Computed values

crystal  system  theory  remark  result
single substitutional Sb impurity in the surface plane of Ir(100)  -  rev-vdW-DF2  this method missed its lab check on pure metals; the real surface reconstructs, unlike this one  Sb-on-Ir defect formation energy E_f (chemical potentials: gas-phase SbH3 − 3/2 H2 for Sb, elemental solid for Ir) -3.16 eV; energy change on moving the impurity to this site from an equivalent site 3.8 Å below the surface -3.03 eV
Mg in place of one Mo atom 1.4 Å below the Mo(100) surface  -  r²SCAN+rVV10 on rescaled rev-vdW-DF2 geometries  the same calculation in rev-vdW-DF2 missed its lab check on pure metals  reaction energy ΔE for host + Mg(s) → Mg-substituted host + Mo(s) 1.15 eV
Sb in place of one Zr atom 4.6 Å below the Si-terminated ZrSi2(021) surface  axes c < a < b  BEEF-vdW on rescaled rev-vdW-DF2 geometries  the same calculation in rev-vdW-DF2 missed its lab check on pure metals; metastable, as a structure with a displaced host atom lies lower  Sb-on-Zr defect formation energy E_f (chemical potentials: gas-phase SbH3 − 3/2 H2 for Sb, elemental solid for Zr) 3.64 eV
one nickel atom incorporated on the silicon sublattice in the outermost plane of the silicon-terminated (10-12) face of NbSi2  Ni relaxes off the site  r²SCAN+rVV10 on rescaled rev-vdW-DF2 geometries  the same calculation in rev-vdW-DF2 missed its lab check on pure metals  substitution energy relative to bulk Si and ferromagnetic bulk Ni 1.20 eV; energy change on moving the impurity to this site from an equivalent site 4.1 Å below the surface -0.24 eV
Ge-substituted Al3Ti(110) (Al-terminated, one Al → Ge, site depth 1.1 Å)  -  rev-vdW-DF2  this method missed its lab check on pure metals  reaction energy ΔE for host + Ge(s) → Ge-substituted host + Al(s) -0.25 eV; energy change on moving the impurity to this site from an equivalent site 4.0 Å below the surface -0.03 eV
C substituting for one Ni atom at a depth of 1.4 Å in Al-terminated NiAl(100)  C relaxes off the site  r²SCAN+rVV10 on rescaled rev-vdW-DF2 geometries  the same calculation in rev-vdW-DF2 missed its lab check on pure metals; the clean slab may be magnetic  substitutional formation energy (C from CH4(g) − 2 H2(g), Ni to ferromagnetic solid Ni) 2.02 eV
Pd in place of one Si atom 0.6 Å below the Si-terminated C54-TiSi2(111) surface  axes a < b < c  rev-vdW-DF2  this method missed its lab check on pure metals; the clean surface is partly reconstructed; metastable, as a structure with a displaced host atom lies lower  reaction energy ΔE for host + Pd(s) → Pd-substituted host + Si(s) 0.52 eV; energy change on moving the impurity to this site from an equivalent site 4.4 Å below the surface -0.18 eV
Ti substituting for one Co atom at a depth of 4.1 Å in Al/Co-terminated CoAl(110)  -  RPBE on rescaled rev-vdW-DF2 geometries  the same calculation in rev-vdW-DF2 missed its lab check on pure metals  Ti_Co defect formation energy (μ_Ti from solid Ti, μ_Co from ferromagnetic bulk Co) 1.54 eV
Au on Zr's site in amorphous Zr61Ni39  mean over sites  RPBE on r²SCAN geometries  not checked against measurements; a learned potential made the glass; only 2 sites gave a value  formation energy of the substitutional atom, bulk Au and Zr references -0.26 eV
Sn-substituted RuAl(100) (Al-terminated, one Al → Sn, site depth 2.8 Å)  -  rev-vdW-DF2  this method missed its lab check on pure metals  substitution energy referenced to solid α-Sn and solid Al 1.40 eV; energy change on moving the impurity to this site from an equivalent site 5.8 Å below the surface 0.06 eV
one zinc atom incorporated on the silicon sublattice in the outermost plane of the silicon-terminated (10-12) face of TaSi2  -  r²SCAN+rVV10 on rescaled rev-vdW-DF2 geometries  the same calculation in rev-vdW-DF2 missed its lab check on pure metals  reaction energy ΔE for host + Zn(s) → Zn-substituted host + Si(s) 1.27 eV; energy change on moving the impurity to this site from an equivalent site 4.2 Å below the surface 0.24 eV
antisite silicon on the nickel sublattice of NiSi at 1.7 Å depth from the Ni/Si-terminated (111) surface  axes b < a < c  r²SCAN+rVV10 on rescaled rev-vdW-DF2 geometries  the same calculation in rev-vdW-DF2 missed its lab check on pure metals; metastable, as the impurity lies lower away from the site  Si_Ni defect formation energy (μ_Si from solid Si, μ_Ni from ferromagnetic bulk Ni) 2.08 eV; energy change on moving the impurity to this site from an equivalent site 4.0 Å below the surface -0.44 eV
single substitutional Pt impurity in the surface plane of W(100)  -  BEEF-vdW on rescaled rev-vdW-DF2 geometries  the same calculation in rev-vdW-DF2 missed its lab check on pure metals  reaction energy ΔE for host + Pt(s) → Pt-substituted host + W(s) -1.53 eV; energy change on moving the impurity to this site from an equivalent site 4.6 Å below the surface -2.38 eV
amorphous Ta50Si20N30 with one Ta atom replaced by Na  mean over sites  PBEsol on r²SCAN geometries  not checked against measurements; a learned potential made the glass  formation energy of the substitutional atom, bulk Na and Ta references 2.00 eV
Cu(110) with one Cu atom 1.2 Å below the surface replaced by W  -  BEEF-vdW on rescaled rev-vdW-DF2 geometries  the same calculation in rev-vdW-DF2 missed its lab check on pure metals  reaction energy ΔE for host + W(s) → W-substituted host + Cu(s) 2.28 eV; energy change on moving the impurity to this site from an equivalent site 3.7 Å below the surface 0.12 eV
Ta substituting for one Cu atom at a depth of 1.0 Å in Al-terminated θ-CuAl2(001)  -  BEEF-vdW on rescaled rev-vdW-DF2 geometries  the same calculation in rev-vdW-DF2 missed its lab check on pure metals  reaction energy ΔE for host + Ta(s) → Ta-substituted host + Cu(s) 1.10 eV